Simulation summary

DFT-PBE gives tetragonal Zr3Nb2C5 [I4/mmm] a unit-cell parameter a of 3.268 Å, a c of 23.00 Å, a D_calc of 7.023 g/cm^3, a mean nearest-neighbour (NN) spacing of 2.270 Å, a shortest C–neighbor distance in the first coordination shell of 2.239 Å and a longest C–X distance (X = first-shell neighbor) of 2.390 Å.

DFT-PBEsol predicts that BaBrI [F-43m] (at 4 GPa) has a unit-cell parameter a of 7.620 Å, a D_calc of 5.167 g/cm^3 and a mean nearest-neighbour (NN) spacing of 3.299 Å. When BaBrI (Pnma) is measured, the density is 5.2 g/cm³ (single crystal, Eu-doped).

DFT-PBE predicts that orthorhombic Ti2SeS [Imm2] (under biaxial strain of +0.75% in the (100) plane) has a unit-cell parameter a of 3.327 Å, a unit-cell parameter b of 6.676 Å, a c of 5.840 Å, a D_calc of 5.294 g/cm^3, a mean nearest-neighbour (NN) spacing of 2.535 Å and a shortest Ti–neighbor distance in the first coordination shell of 2.528 Å.

DFT-PBEsol predicts that Y2Sc2InN5 [R3m] (+1% biaxial strain in the (0001) plane) has a unit-cell parameter a of 3.348 Å, a c of 39.81 Å, a D_calc of 5.836 g/cm^3, a mean nearest-neighbour (NN) spacing of 2.325 Å, a shortest N–neighbor distance in the first coordination shell of 2.264 Å and a longest N–X distance (X = first-shell neighbor) of 2.411 Å.

DFT-PBE gives monoclinic CoPtNi2 [P2/m] a unit-cell parameter a of 4.441 Å, a unit-cell parameter b of 2.633 Å, a c of 4.456 Å, a D_calc of 12.53 g/cm^3, a mean nearest-neighbour (NN) spacing of 2.579 Å and a β (conventional cell) of 109.1 °.

DFT-PBEsol gives wurtzite LiF (under biaxial strain of +2% in the (0001) plane) a unit-cell parameter a of 3.159 Å, a c of 4.637 Å, a D_calc of 2.149 g/cm^3, a mean nearest-neighbour (NN) spacing of 1.875 Å, a shortest Li–neighbor distance in the first coordination shell of 1.875 Å and a longest Li–X distance (X = first-shell neighbor) of 1.886 Å. Measurements on unstrained LiF (cubic, Fm-3m) find a density of 2.635 g/cm³ (293 K).

rev-vdW-DF2 predicts that W2Mo2SeTe7 [P3m1] has a unit-cell parameter a of 3.516 Å, a c of 27.98 Å, a D_calc of 8.490 g/cm^3, a mean nearest-neighbour (NN) spacing of 2.710 Å, a shortest Te–neighbor distance in the first coordination shell of 2.732 Å and a longest Te–X distance (X = first-shell neighbor) of 2.746 Å.

DFT (r2SCAN) gives hexagonal TiReGe [P-62m] (ε_[11-20] = +1%, uniaxial) a unit-cell parameter a of 6.902 Å, a c of 3.264 Å, a D_calc of 11.27 g/cm^3, a mean nearest-neighbour (NN) spacing of 2.553 Å, a shortest Re–neighbor distance in the first coordination shell of 2.459 Å and a longest Re–X distance (X = first-shell neighbor) of 2.582 Å.